Computed values

amorphous HfO₂ film surface with an areal OH density of 6.7/nm², reaction OH* + HCOOH → O2CH* + H2O, at a gas pressure of 10 Pa, in a 1.19 nm² simulation cell by transition-state theory on optB88-vdW//r2SCAN+rVV10 (remark: r2SCAN+rVV10 missed its lab check on sticking probabilities; an upper limit; no saddle was found; one patch of a glass that a learned potential made) -> log10(net TOF / s⁻¹) at 150 °C, without competing reactions 4.6, log10(net TOF / s⁻¹) at 250 °C, without competing reactions 4.5, log10(net TOF / s⁻¹) at 350 °C, without competing reactions 4.5, log10(net TOF / s⁻¹) at 450 °C, without competing reactions 4.5
bare Ru(0001) slab, reaction Ru(dmbd)(CO)3 → C9H9O3Ru* + H* (by C-H scission; Ru(dmbd)(CO)3 = tricarbonyl(2,3-dimethylbutadiene)ruthenium) at a full inhibitor layer of 3-hexyne (bound by hexyne → C6H9* + ½ H2; 3.2 per nm²), less one molecule per cell,, at a gas pressure of 10 Pa, in a 1.57 nm² simulation cell by transition-state theory on rev-vdW-DF2//r2SCAN+rVV10 (remark: not checked against measurements; a product has no bond to the surface, and might desorb; assumes that the H is carried off; with estimated vibrations) -> log10(net TOF / s⁻¹) at 150 °C, without competing reactions -14.7, log10(net TOF / s⁻¹) at 250 °C, without competing reactions -12.5, log10(net TOF / s⁻¹) at 350 °C, without competing reactions -10.9
hydroxylated monoclinic ZrO₂(1̄11) with 4.5 bridging OH nm⁻², reaction O-H* + Ru(EtCp)2 → O-Ru(EtCp)* + EtCpH (Ru(EtCp)2 = bis(ethylcyclopentadienyl)ruthenium) at a full inhibitor layer of 3-hexyne (bound by hexyne + H* → C6H11*; 3.0 per nm²), at a gas pressure of 10 Pa, in a 1.33 nm² simulation cell by transition-state theory on rev-vdW-DF2//r2SCAN+rVV10 (remark: not checked against measurements; from a constrained structure, not a true saddle; the final products' energy is unknown; with estimated vibrations) -> log10(net TOF / s⁻¹) at 150 °C, without competing reactions -61.5, log10(net TOF / s⁻¹) at 250 °C, without competing reactions -50.1, log10(net TOF / s⁻¹) at 350 °C, without competing reactions -42.4
amorphous SiO₂ film surface with an areal OH density of 4.1/nm², reaction O-H* + Ru(chd)(CO)3 → O-Ru(CO)3(chd·H)* (Ru(chd)(CO)3 = tricarbonyl(1,3-cyclohexadiene)ruthenium) at a full inhibitor layer of butylphosphonic acid (bound by BuPO3H2 + OH* → PC4H10O3* + H2O; 3.4 per nm²), at a gas pressure of 10 Pa, in a 1.45 nm² simulation cell by transition-state theory on rev-vdW-DF2//r2SCAN+rVV10 (remark: not checked against measurements; from a constrained structure, not a true saddle; one patch of a glass that a learned potential made; the final products' energy is unknown; the slab has a lower form; with estimated vibrations) -> log10(net TOF / s⁻¹) at 150 °C, without competing reactions -58.0, log10(net TOF / s⁻¹) at 250 °C, without competing reactions -47.3, log10(net TOF / s⁻¹) at 350 °C, without competing reactions -39.9
bare W(110) slab, reaction Mo(CO)6 → Mo(CO)5* + CO* at a full inhibitor layer of N,N-dimethylaniline (bound by PhNMe2 → C8H10N* + ½ H2; 2.0 per nm²), at a gas pressure of 10 Pa, in a 1.48 nm² simulation cell by transition-state theory on rev-vdW-DF2//r2SCAN+rVV10 (remark: not checked against measurements; with estimated vibrations) -> log10(net TOF / s⁻¹) at 150 °C, without competing reactions -4.1, log10(net TOF / s⁻¹) at 250 °C, without competing reactions -3.9, log10(net TOF / s⁻¹) at 350 °C, without competing reactions -3.6
bare TiN(100) slab, reaction HBpin → B(pin)* + H* (HBpin = pinacolborane), at a gas pressure of 10 Pa, in a 1.16 nm² simulation cell by transition-state theory on optB88-vdW//r2SCAN+rVV10 (remark: r2SCAN+rVV10 missed its lab check on sticking probabilities; the product can fall back, so it assumes a further step that takes 1 s; with estimated vibrations) -> log10(net TOF / s⁻¹) at 150 °C, without competing reactions -8.3, log10(net TOF / s⁻¹) at 250 °C, without competing reactions -6.6, log10(net TOF / s⁻¹) at 350 °C, without competing reactions -7.0, log10(net TOF / s⁻¹) at 450 °C, without competing reactions -7.8
amorphous Si₃N₄ surface with 4.3 NH₂ nm⁻² and 4.3 NH nm⁻², reaction N-H* + Hf(OiPr)4 → N-Hf(OiPr)3* + iPrOH (Hf(OiPr)4 = tetraisopropoxohafnium) at a full inhibitor layer of acetic acid (bound by AcOH + NH2* → C2H3O2* + NH3; 4.3 per nm²), less one molecule per cell,, at a gas pressure of 10 Pa, in a 1.16 nm² simulation cell by transition-state theory on ωB97M-V//r2SCAN+rVV10 (remark: not checked against measurements; crowded by its periodic images; its edge-sharing tetrahedra may be unusually reactive; one patch of a glass that a learned potential made; the slab has a lower form; with estimated vibrations) -> log10(net TOF / s⁻¹) at 150 °C, without competing reactions -0.7, log10(net TOF / s⁻¹) at 250 °C, without competing reactions -1.8, log10(net TOF / s⁻¹) at 350 °C, without competing reactions -2.5
amorphous Al2O3 with 7.2 OH per nm², reaction SiMe3(NMe2) → SiMe3* + NMe2* (SiMe3(NMe2) = (dimethylamino)trimethylsilane), 1.11 nm² cell, gas at 10 Pa by transition-state theory on optB88-vdW//r2SCAN+rVV10 (remark: r2SCAN+rVV10 missed its lab check on sticking probabilities; one patch of a glass that a learned potential made; the product can fall back, so it assumes a further step that takes 1 s; the slab has a lower form; with estimated vibrations) -> log10(net TOF / s⁻¹) at 150 °C, without competing reactions -14.9, log10(net TOF / s⁻¹) at 250 °C, without competing reactions -15.1, log10(net TOF / s⁻¹) at 350 °C, without competing reactions -15.2, log10(net TOF / s⁻¹) at 450 °C, without competing reactions -15.3
bare Co(0001) slab, reaction MoO2Cl2 → MoOCl2* + O* at a full inhibitor layer of (dimethylamino)trimethylsilane (bound by SiMe3(NMe2) → SiC5H14N* + ½ H2; 2.0 per nm²), at a gas pressure of 10 Pa, in a 1.47 nm² simulation cell by transition-state theory on r2SCAN+rVV10 (remark: not checked against measurements; its electronic state is in doubt; the product can fall back, so it assumes a further step that takes 1 s; with estimated vibrations) -> log10(net TOF / s⁻¹) at 250 °C, without competing reactions -9.0, log10(net TOF / s⁻¹) at 400 °C, without competing reactions -7.0, log10(net TOF / s⁻¹) at 550 °C, without competing reactions -5.7
bare Cu(111) slab, reaction Et2S2 → C2H5S* + C2H5S* (Et2S2 = diethyl disulfide), at a gas pressure of 10 Pa, in a 0.88 nm² simulation cell by transition-state theory on rev-vdW-DF2//r2SCAN+rVV10 (remark: this method missed its lab check on sticking probabilities; crowded by its periodic images) -> log10(net TOF / s⁻¹) at 150 °C, without competing reactions 4.4, log10(net TOF / s⁻¹) at 250 °C, without competing reactions 4.3, log10(net TOF / s⁻¹) at 350 °C, without competing reactions 4.3, log10(net TOF / s⁻¹) at 450 °C, without competing reactions 3.1